SrTl2O2 [R-3m] by HSE06+D3(BJ) => volume 19.8 Å³/atom
In4NPSb2 [I-4] by r2SCAN50 => volume 25.4 Å³/atom
MoSi2-type Au2Al [I4/mmm], +1.6% uniaxial deformation along [110] by r2SCAN+D3(BJ)-ATM => volume 16.3 Å³/atom
Ga3AlAsSb3 [Pmm2], +2.4% biaxial strain in the (100) plane by HSE06 hybrid DFT => volume 28.4 Å³/atom
L12 Mn3Ge by LAK (remark: doubtful) => volume 16.0 Å³/atom
MgZn2S2Se [I-4m2] by PBE0 => volume 21.8 Å³/atom
MgTl2O2 [R-3m] by HSE06+D3(BJ) => volume 15.9 Å³/atom
Y2ZrTaAs2 [Immm] by HSE06 hybrid DFT => volume 21.2 Å³/atom